Simulation summary

Task: estimate the r2SCAN+rVV10 result for GeSb3Te6 [P21/m] (remark: elastically unstable).
Answer: elastic tensor component C11 37.2 GPa, elastic tensor component C12 16.1 GPa, elastic tensor component C13 23.0 GPa, elastic tensor component C22 66.2 GPa, elastic tensor component C23 14.0 GPa and elastic tensor component C33 32.0 GPa

Q: What does r2SCAN give for SrZr(AsO4)2 [C2/m]?
A: The elastic tensor component C46 is -13.9 GPa.

Task: estimate the r2SCAN result for hexagonal BaAl2O4 (barium aluminate) [P6_322].
Answer: elastic tensor component C11 147 GPa, elastic tensor component C12 66.8 GPa, elastic tensor component C13 50.4 GPa, elastic tensor component C33 224 GPa and elastic tensor component C44 28.1 GPa

Task: estimate the r2SCAN+rVV10 result for cubic Rb3AsSe16 [Fd-3].
Answer: elastic tensor component C11 35.7 GPa, elastic tensor component C12 11.9 GPa and elastic tensor component C44 6.3 GPa

Q: What does r2SCAN+rVV10 give for monoclinic lanthanum iridium sulfide La6IrS5 [C2/m]?
A: The elastic tensor component C46 is 9.9 GPa.

Q: What does r2SCAN give for orthorhombic Tm5Si2Sb2 [Cmce]?
A: The elastic tensor component C44 is 34.3 GPa, the elastic tensor component C55 is 51.7 GPa and the elastic tensor component C66 is 27.6 GPa.

Q: What does r2SCAN give for monoclinic NbON (niobium oxynitride) [C2/m]?
A: The elastic tensor component C11 is 312 GPa, the elastic tensor component C12 is 161 GPa, the elastic tensor component C13 is 142 GPa, the elastic tensor component C22 is 365 GPa, the elastic tensor component C23 is 104 GPa and the elastic tensor component C33 is 376 GPa.

Q: What does r2SCAN give for tetragonal Cr-Pd-Sn compound CrPd14Sn [P4/mmm]?
A: The elastic tensor component C11 is 256 GPa, the elastic tensor component C12 is 110 GPa, the elastic tensor component C13 is 162 GPa, the elastic tensor component C33 is 208 GPa, the elastic tensor component C44 is 74.7 GPa and the elastic tensor component C66 is 25.2 GPa.

Task: estimate the r2SCAN+rVV10 result for monoclinic potassium barium protactinium sulfide K3Ba2PaS6 [C2/m].
Answer: elastic tensor component C44 17.5 GPa, elastic tensor component C55 20.0 GPa, elastic tensor component C66 22.4 GPa, elastic tensor component C15 -3.8 GPa, elastic tensor component C25 4.5 GPa and elastic tensor component C35 -0.3 GPa

Task: estimate the r2SCAN result for rhombohedral magnesium gallium sulfide Mg3Ga2S6 [R3].
Answer: elastic tensor component C15 0.4 GPa

Q: What does r2SCAN give for K2Ag(CO3)2 [C2/m]?
A: The elastic tensor component C11 is 26.5 GPa, the elastic tensor component C12 is 20.2 GPa, the elastic tensor component C13 is 18.2 GPa, the elastic tensor component C22 is 130 GPa, the elastic tensor component C23 is 32.2 GPa and the elastic tensor component C33 is 59.4 GPa.

Task: estimate the r2SCAN result for hexagonal Hg (mercury) [P6/mmm].
Answer: elastic tensor component C11 28.5 GPa, elastic tensor component C12 21.1 GPa, elastic tensor component C13 11.8 GPa, elastic tensor component C33 33.0 GPa and elastic tensor component C44 0.7 GPa

Q: What does r2SCAN give for monoclinic copper titanium oxide Cu2Ti3O8 [C2/m]?
A: The elastic tensor component C46 is 8.0 GPa.

Q: What does r2SCAN+rVV10 give for monoclinic manganese tantalum sulfide MnTaS4 [C2/m]?
A: The elastic tensor component C46 is -12.2 GPa.

Task: estimate the r2SCAN+rVV10 result for monoclinic indium aluminum sulfide InAlS2 [C2/m].
Answer: elastic tensor component C46 -1.1 GPa

Task: estimate the r2SCAN result for monoclinic Sr2Cu(PO4)2 [C2/m].
Answer: elastic tensor component C44 15.2 GPa, elastic tensor component C55 32.5 GPa, elastic tensor component C66 23.8 GPa, elastic tensor component C15 0.1 GPa, elastic tensor component C25 6.5 GPa and elastic tensor component C35 -5.7 GPa

Task: estimate the r2SCAN result for trigonal barium lanthanum nickel arsenide BaLaNi2As2 [P-3m1].
Answer: elastic tensor component C11 142 GPa, elastic tensor component C12 70.4 GPa, elastic tensor component C13 47.4 GPa, elastic tensor component C33 127 GPa, elastic tensor component C44 38.0 GPa and elastic tensor component C14 -1.4 GPa

Q: What does r2SCAN give for orthorhombic Ca-Y-Ir-Ga compound CaYIr2Ga [Imm2]?
A: The elastic tensor component C11 is 190 GPa, the elastic tensor component C12 is 116 GPa, the elastic tensor component C13 is 77.8 GPa, the elastic tensor component C22 is 229 GPa, the elastic tensor component C23 is 58.7 GPa and the elastic tensor component C33 is 154 GPa.

Q: What does r2SCAN give for rhombohedral Sc-Au-Zn-Ga compound Sc4AuZnGa2 [R-3m]?
A: The elastic tensor component C11 is 167 GPa, the elastic tensor component C12 is 61.8 GPa, the elastic tensor component C13 is 46.2 GPa, the elastic tensor component C33 is 182 GPa, the elastic tensor component C44 is 40.4 GPa and the elastic tensor component C14 is -20.7 GPa.

Q: What does r2SCAN+U give for Pb2V3O9 [P1]?
A: The elastic tensor component C11 is 117 GPa, the elastic tensor component C12 is 30.3 GPa, the elastic tensor component C13 is 48.4 GPa, the elastic tensor component C22 is 82.9 GPa, the elastic tensor component C23 is 33.6 GPa and the elastic tensor component C33 is 163 GPa.

Q: What does r2SCAN give for monoclinic AgGeTeO6 [C2/c]?
A: The elastic tensor component C44 is 33.5 GPa, the elastic tensor component C55 is 26.1 GPa, the elastic tensor component C66 is 74.0 GPa, the elastic tensor component C15 is 7.7 GPa, the elastic tensor component C25 is 0.7 GPa and the elastic tensor component C35 is 10.5 GPa.

Q: What does r2SCAN+U give for orthorhombic yttrium manganese oxide Y3MnO6 [Cmc2_1]?
A: The elastic tensor component C44 is 67.2 GPa, the elastic tensor component C55 is 59.3 GPa and the elastic tensor component C66 is 42.6 GPa.

Task: estimate the r2SCAN result for monoclinic strontium gold phosphide Sr3Au2P4 [C2/m] (remark: elastically unstable).
Answer: elastic tensor component C11 115 GPa, elastic tensor component C12 37.9 GPa, elastic tensor component C13 44.3 GPa, elastic tensor component C22 111 GPa, elastic tensor component C23 38.7 GPa and elastic tensor component C33 118 GPa

Task: estimate the r2SCAN+U result for rhombohedral CoGa(BO3)2 [R-3].
Answer: elastic tensor component C11 506 GPa, elastic tensor component C12 151 GPa, elastic tensor component C13 120 GPa, elastic tensor component C33 312 GPa, elastic tensor component C44 113 GPa and elastic tensor component C14 32.8 GPa